Simulation summary

Ge on Hf's site in HfSiO4 [I41/amd] (net spin 1 μB at charge +1 and 0 μB at charge 0) was studied in HSE06 + one-dimensional multiphonon theory (remark: from an extrapolated curve; other routes probably dominate; such values missed their lab check badly, and real capture can be far faster), where its direct multiphonon capture cross-section at 300 K (hole capture at charge 0) equals 3e-18 cm², its direct multiphonon capture cross-section at 150 K (hole capture at charge 0) equals 3.5e-18 cm², its direct multiphonon capture cross-section at 450 K (hole capture at charge 0) equals 2.9e-18 cm², its direct multiphonon capture coefficient at 300 K (hole capture at charge 0) equals 1.9e-11 cm³/s and its activation energy of the capture cross-section near 300 K (hole capture at charge 0) equals 0.00 eV. A surface Co atom (bonded to 9 Co, and to Cl of the adsorbate; 0.1 Å above the adsorbate-free surface's top heavy atom; one of 4 alike) beside reacted WOCl4 (split into Cl3OW (on Co) and Cl (on Co)) on pristine cobalt (0001) substrate (at a coverage of 1.19/nm²) was studied in PBEsol ΔSCF on r2SCAN+rVV10 geometries (remark: its lab check passed, but had no case like this; other products may be lower; about the mean of a spin-split line), where its core-level Co 2p3/2 binding-energy shift (relative to the substrate's own line) equals -0.20 eV. Within HSE06, a substitutional Fe impurity at the Y site in cubic yttrium oxide (charge +1, spin 2, on the Y site with 6 O at a mean 2.28 Å, about Ci symmetry, nucleus: Fe with 6 O at 1.94 to 2.26 Å, part of the defect and with the most spin) (remark: transition-metal guests' couplings missed their lab check; the orbital term is left out, and may be large) is found to have an isotropic ⁵⁷Fe hyperfine coupling a of -12.7 MHz and an axial ⁵⁷Fe hyperfine coupling b (A∥ = a + 2b) of 2.71 MHz. Within r2SCAN+rVV10, NaCl-type GaN with 12.5% Li and 12.5% P substitution on the cation sublattice (stress-free, Ga$_{36}$Li$_{6}$P$_{6}$N$_{48}$ SQS supercell, one configuration) is found to have an effective coordination number of Ga of 5.3, a mean bond length of Ga of 2.067 Å, an effective coordination number of P of 5.2, a mean bond length of P of 1.825 Å, an effective coordination number of Li of 5.6 and a mean bond length of Li of 2.180 Å. Within ωB97X-D3(BJ), the SiF$_{4}$···(CH$_{3}$)$_{3}$CNH$_{2}$ precursor complex on the gas-phase protolysis pathway to SiF$_{3}$NHC(CH$_{3}$)$_{3}$ + HF (S = 0) is found to have a H-F distance (bond that the reaction forms) of 2.34 Å and a H-F Mayer bond order (bond that the reaction forms) of 0.00. Si randomly substituted for Al in tetragonal copper dialuminide [I4/mcm] (11.9 defects per 100 lattice sites, i.e. 18% of the Al sublattice) was studied in r2SCAN on PBEsol geometries, where its density of states at the Fermi level equals 0.27 states/(eV atom). wurtzite-type ZnS with magnesium substituted on 33.3% of the cation sites (stress-free, Zn$_{32}$Mg$_{16}$S$_{48}$ SQS supercell, one configuration) was studied in HSE06 (remark: not checked against measurements), where its static permittivity perpendicular to c (at fixed strain) equals 7.51, its static permittivity along c (at fixed strain) equals 8.01, its optical permittivity perpendicular to c equals 4.59 and its optical permittivity along c equals 4.67. A substitutional Os impurity at the Ti site in rutile (titanium dioxide) (net spin moment: 1 μB for charge +3, 2 μB for charge +2) was studied in HISS (remark: depends on the cell's size; the host also self-traps holes; such values missed their lab check), where its vertical emission energy if radiative (hole capture at charge +2) equals 0.41 eV and its vertical photoionization energy (hole release from charge +3) equals 2.14 eV. Within ωB97M-V/SMD//B3LYP-D4, the aqueous cleavage of the Si-N bond of Si(NH2)(OH)2-N(SiH3)2 (a cluster model of silicon nitride) by H3PO4 with H3O⁺ (3 further explicit waters, etchant at 1 mol/L, its parts already together, associative path) (remark: this method missed its lab check) is found to have an electronic energy of the product complex relative to the separated reactants of -109.1 kJ/mol. Interstitial Pd in rutile GeO2 [P42/mnm] was studied in DD-RSH-CAM (remark: a lower state may be missing; less sure for a partly filled d or f shell; the host's gap may be too wide; this method missed its lab check), where its transition level above valence band (+1/0) equals 4.35 eV and its transition level below conduction band (+1/0) equals 0.84 eV. Within HSE06, a near-interface O dangling bond (one Ge back-bond) in the GeO$_{2}$/Ge(111) system (5.3 Å deep in a-GeO$_{2}$, measured from interface 2) (remark: one site in one model) is found to have a net spin moment (charge state -1) of 0.00 μB, a length of the O atom's shortest bond, to Ge (charge state -1) of 1.741 Å and an intrinsic atomic orbital (IAO) charge of the O atom (charge state -1) of -0.86 e. Within RPBE ΔSCF on r2SCAN+rVV10 geometries, a C atom (bonded to O and 2 C, and to Mo of the surface; C-O 1.42 Å, C-C 1.47 to 1.51 Å, C-surface Mo 2.36 Å; one of 2 alike) of intact adsorbed Ru(acac)3 on pristine molybdenum (110) substrate (at a coverage of 0.65/nm²) (remark: its lab check passed, but had no case like this; partly dissociated, with a bond stretched by over 18%; at best metastable, as a reacted form is lower) is found to have a core-level C 1s binding energy (from the Fermi level, calibrated to one measured line) of 285.45 eV. Within r2SCAN with half a core hole, an O atom (neighbours Ga at 1.82 Å (which has 4 O), Zn at 2.08 Å (4 O), Zn at 2.09 Å (4 O), In at 2.26 Å (4 O); 2.1 Å from the defect) at an O vacancy (charge 0; the missing O was bonded to 1 In and 2 Ga; nearest metals In at 1.6 Å, Ga at 1.7 Å, Ga at 2.2 Å, Zn at 3.4 Å and Zn at 3.5 Å) in non-crystalline In–Ga–Zn oxide with [In]:[Ga]:[Zn] = 2:1:1 (broadening = 1 eV, energy calibrated to expt. ZnO peak) (remark: such values missed their lab check; a learned potential made the glass) is found to have an onset of the O K-edge absorption (where the cross-section reaches 0.25 Mb) of 531.87 eV, a centroid of the O K-edge absorption (over 528 to 548 eV) of 538.95 eV, a peak energy of the O K-edge absorption (1st of 4 peaks) of 534.0 eV, a peak energy of the O K-edge absorption (2nd of 4 peaks) of 538.0 eV, a peak energy of the O K-edge absorption (3rd of 4 peaks) of 542.3 eV and a peak energy of the O K-edge absorption (4th of 4 peaks) of 546.4 eV. nitrogen on the oxygen site with added fluorine near the interface of a-Al$_{2}$O$_{3}$ on a-InGaZnO$_{4}$ (6.5 Å deep in a-InGaZnO$_{4}$, measured from interface 1) was studied in TASK (remark: one site in one model; a metastable level in HSE06; includes a wider rearrangement of the stack; an unsure charge correction; its depth differs with its charge; the same calculation in HSE06 missed its lab check), where its transition level above valence band of amorphous InGaZnO4 (+6/+5) equals 1.47 eV. A Zn atom (bonded to 4 O; 2.84 Å from the defect) at interstitial H (charge -1; as a hydroxyl; nearest metals In at 2.5 Å, Zn at 2.5 Å, Zn at 2.6 Å, Zn at 2.6 Å and Zn at 2.7 Å) in amorphous indium-zinc oxide (1:3 In:Zn) was studied in r2SCAN (remark: not checked against measurements; a learned potential made the glass; it may ionize in a larger cell; metals trap two of the electrons, and in HSE06 such forms are almost never as stable as charge +1; includes a lasting rearrangement of the glass; without the cell's charged background, about 0.2 eV higher per unit of positive charge; with the core hole its sign may differ), where its initial-state Zn 1s binding-energy shift (relative to its element's mean in the defect-free film) equals -0.32 eV and its initial-state Zn 1s binding-energy shift (relative to the same atom without the defect) equals 0.00 eV. A Zn atom (neighbours O at 1.90, 1.97 and 2.06 Å; H at 1.63 Å; nearest metal Zn at 2.83 Å; 1.63 Å from the defect) at an O vacancy holding one H (charge +1; as H on metal; the missing O was bonded to 1 Ga and 2 Zn; nearest metals Zn at 1.7 Å, Zn at 1.9 Å, Ga at 2.4 Å, Zn at 2.8 Å and Zn at 2.8 Å) in amorphous gallium-zinc oxide (1:5 Ga:Zn) was studied in r2SCAN ΔSCF (remark: not checked against measurements; a learned potential made the glass; without the cell's charged background, about 0.2 eV higher per unit of positive charge), where its core-level Zn 2p binding-energy shift (relative to its element's mean in the defect-free film) equals 0.50 eV. the gas-phase dissociative ionization e⁻ + WOCl4(OH2) → WOCl4⁺ + H2O + 2 e⁻ was studied in CCSD(T)//ωB97X-D3(BJ) (remark: not checked against measurements; some of this molecule's thresholds have a large triples correction), where its thermochemical threshold energy at 0 K equals 11.01 eV. Within TASK, a threefold-coordinated N with a dangling bond (bonded to two Si and one Ga) near Si$_{3}$N$_{4}$/Al$_{0.25}$Ga$_{0.75}$N interfaces on polar Al$_{0.25}$Ga$_{0.75}$N faces (1.3 Å into the a-Si$_{3}$N$_{4}$ layer from interface 1 with the (0001) metal face of Al$_{0.25}$Ga$_{0.75}$N) (remark: one site in one model; one charge is only metastable; the glass itself may hold the carrier; the carrier is trapped on other atoms nearby; the same calculation in HSE06 missed its lab check) is found to have a transition level above valence band of Al0.25Ga0.75N (0/-1) of 0.66 eV. An O atom (bonded to 3 In and 1 Zn; to 2 In and 1 Zn without the defect; 3.60 Å from the defect) at an O vacancy holding two H (charge +2; as one H on metal and a hydroxyl; the missing O was bonded to 4 In; nearest metals In at 2.1 Å, In at 2.3 Å, In at 2.5 Å, In at 2.6 Å and Ga at 3.3 Å) in non-crystalline In–Ga–Zn oxide with [In]:[Ga]:[Zn] = 4:1:1 was studied in r2SCAN (remark: not checked against measurements; a learned potential made the glass; without the cell's charged background, about 0.2 eV higher per unit of positive charge; with the core hole its sign may differ), where its initial-state O 1s binding-energy shift (relative to its element's mean in the defect-free film) equals 0.28 eV and its initial-state O 1s binding-energy shift (relative to the same atom without the defect) equals 0.45 eV. Boron trapped by the niobium vacancy in cubic niobium carbide [Fm$\bar{3}$m] was studied in RPBE on rescaled r2SCAN geometries (remark: not checked against measurements), where its log10 of the vacancies per host atom needed to trap half of the B (100 °C) equals -42.8, its log10 of the vacancies per host atom needed to trap half of the B (400 °C) equals -23.9 and its log10 of the vacancies per host atom needed to trap half of the B (800 °C) equals -15.2. the intermediate in the aqueous cleavage of the Si-C bond of Si(OH)F2-CH3 (a cluster model of a low-k organosilicate) by two HF (3 further explicit waters, etchant at 1 mol/L, its parts already together, associative path; at this point: adduct) was studied in ωB97M-V/SMD//B3LYP-D4, where its Si-C Wiberg bond order (bond to the leaving group) equals 0.74, its intrinsic atomic orbital charge on the central Si equals 1.89 e and its intrinsic atomic orbital charge on the leaving C equals -0.92 e. Co replacing Si at the (101) twin boundary of C54-type TiSi$_{2}$ (1.24 nm⁻² solute, setting a < b < c) was studied in RPBE (remark: not checked against measurements), where its segregation energy from the same sort of site in bulk TiSi2 (negative if bound) (most stable site) equals -0.93 eV. F⁻ attack with NH$_{4}$⁺ on the Ge-Ge bond of GeH(GeH$_{3}$)(OH)-GeH$_{3}$ in aqueous solution (germanium cluster model) (3 extra explicit H2O, [preassociated etchant] = 1 M, direct route, no adduct) was studied in ωB97M-V/C-PCM//B3LYP-D4 (remark: this method missed its lab check), where its Gibbs energy of the reactant complex relative to the separated reactants (25 °C) equals 26.5 kJ/mol, its Gibbs energy of the first transition state relative to the separated reactants (Ge-F forms and Ge-Ge breaks, 25 °C) equals 106.0 kJ/mol, its Gibbs energy of the first intermediate relative to the separated reactants (with the bond broken and a new group on the center, 25 °C) equals 106.2 kJ/mol, its Gibbs energy of the second intermediate relative to the separated reactants (with the bond broken and a new group on the center, 25 °C) equals 113.8 kJ/mol, its Gibbs energy of the third transition state relative to the separated reactants (H transfer, 25 °C) equals 127.3 kJ/mol and its Gibbs energy of the product complex relative to the separated reactants (25 °C) equals 39.1 kJ/mol. Ni(cyclo[CCHCHCHCH]) on the Al-terminated Ni$_{2}$Al$_{3}$(10$\bar{1}$1) surface was studied in rev-vdW-DF2 (remark: this method missed its lab check), where its formation energy (against Ni(s), CH4(g) and H2(g)) equals 4.23 eV. the aqueous cleavage of the Si-O bond of Si(OH)3-OSi(OSiH3)3 (a cluster model of SiO2) by acid hydrolysis with H3O⁺ (3 further explicit waters, etchant at 1 mol/L, associative path) was studied in ωB97M-V/SMD//B3LYP-D4 (remark: this method missed its lab check; probably too high, as the hydronium must stay beside the bond), where its electronic energy of the reactant complex relative to the separated reactants equals -42.4 kJ/mol, its electronic energy of the first transition state relative to the separated reactants (Si-O forms and H transfer) equals 7.6 kJ/mol, its electronic energy of the intermediate relative to the separated reactants (adduct) equals 6.8 kJ/mol, its electronic energy of the second transition state relative to the separated reactants (Si-O breaks and H transfer) equals 14.3 kJ/mol and its electronic energy of the product complex relative to the separated reactants equals -16.2 kJ/mol. Within rev-vdW-DF2, HfF3 adsorbed on Hf/N-terminated HfN(100) (remark: this method missed its lab check on binding energies) is found to have a harmonic free energy of adsorption at 10 Pa (200 °C) of -2.21 eV, a harmonic free energy of adsorption at 10 Pa (300 °C) of -1.93 eV and a harmonic free energy of adsorption at 10 Pa (400 °C) of -1.65 eV. the reaction HCOOH* → HCO* + OH* on Rh(211) precovered with 1.7 hfac per nm² (1.78 nm² cell, hfac: hexafluoroacetylacetonate) was studied in r2SCAN+rVV10//rev-vdW-DF2 (remark: the same calculation in rev-vdW-DF2 missed its lab check on clean surfaces' barriers; the layer has a lower arrangement that the search missed; the search may have missed a lower arrangement of the layer; any barrier to entering the layer is left out; the slab's lower magnetic state isn't used), where its energy of the transition state relative to the gas-phase reactant equals -0.58 eV. the reaction Ru(cod)(CO)3* → Ru(cyclo[CCH2CH2CHCHCH2CH2CH])(CO)3* + H* on Ru(0001) precovered with 7.5 NH per nm² (1.59 nm² cell, cod: 1,5-cyclooctadiene) was studied in r2SCAN+rVV10//rev-vdW-DF2 (remark: the same calculation in rev-vdW-DF2 missed its lab check on clean surfaces' barriers; the layer has a lower arrangement that the search missed; the barrier may be too high, as the path starts above the reactants' lowest state; the saddle has no imaginary mode on a rigid slab), where its energy of the transition state relative to the gas-phase reactant equals -2.84 eV and its energy of the transition state less that on the clean surface, both relative to the gas equals 1.60 eV. Intact adsorbed Zr(NEtMe)4 on dehydrated a-SiO$_{2}$ surface carrying free OH groups (1.4 per nm²) alongside strained, exposed Si atoms (at a coverage of 0.69/nm²) was studied in r2SCAN on r2SCAN+rVV10 geometries (remark: one small patch, and a learned potential made the glass; the surface is metastable, as it has a lower form; at best metastable, as a reacted form is lower), where its shift of the vacuum level by the adsorbate (relative to the adsorbate-free surface) equals -0.93 eV. perovskite SrHfO3 with 1 W for Hf and 1 Sr vacancy in 8 formula units (lowest arrangement found, stress-free, space group P1, pseudocubic axes a ≤ b ≤ c, single domain at 0 K and fixed strain) was studied in PBEsol (remark: not checked against measurements; the cell is polar, so this may be a frozen ferroelectric's response), where its permittivity between fields of ±1 MV/cm (along a) equals 43.7, its polarization induced by 1 MV/cm (along a, in the stiffer sense) equals 3.63 μC/cm², its energy density stored at 1 MV/cm (along a, in the stiffer sense) equals 1.78 J/cm³, its polarization induced by 1 MV/cm (along a, in the softer sense) equals 3.93 μC/cm² and its energy density stored at 1 MV/cm (along a, in the softer sense) equals 1.97 J/cm³. a single Nb adatom on bare CoSi2(111), ending in a Si-Co-Si trilayer was studied in transition-state theory on RPBE with r2SCAN+rVV10's prefactor (remark: the same calculation in r2SCAN+rVV10 missed its lab check on barriers), where its rate per path of hopping in the easiest direction (25 °C) equals 1.3e-24 s⁻¹, its rate per path of hopping in the easiest direction (100 °C) equals 3e-17 s⁻¹, its rate per path of hopping in the easiest direction (250 °C) equals 7.8e-09 s⁻¹ and its rate per path of hopping in the easiest direction (400 °C) equals 0.00036 s⁻¹. gaseous Rh(allyl)2 (name: bis(allyl)rhodium) was studied in G0W0@ωB97X-D3(BJ)//ωB97X-D3(BJ) (remark: not checked against measurements), where its binding energy of occupied level 7 (counted from the highest, with levels of like energy grouped) equals 9.2 eV, its binding energy of occupied level 8 (counted from the highest, with levels of like energy grouped) equals 9.5 eV, its binding energy of occupied level 9 (counted from the highest, with levels of like energy grouped) equals 10.1 eV, its binding energy of occupied level 10 (counted from the highest, with levels of like energy grouped) equals 10.4 eV, its binding energy of occupied level 11 (counted from the highest, with levels of like energy grouped) equals 10.5 eV and its binding energy of occupied level 12 (counted from the highest, with levels of like energy grouped) equals 11.9 eV.